Simulation summary

orthorhombic antiperovskite Ba3GeO was studied in r2SCAN meta-GGA, where its bulk modulus B equals 40 GPa.

CdO2Sc in R-3m, No. 166 was studied in r2SCAN meta-GGA, where its V/N equals 14.5 Å³ per atom.